According to PBEsol on r²SCAN geometries, the point defect Fe(i) in TiSi2 (Cmcm) (remark: not checked against measurements) has a solution energy of Fe relative to bulk Fe of -0.03 eV.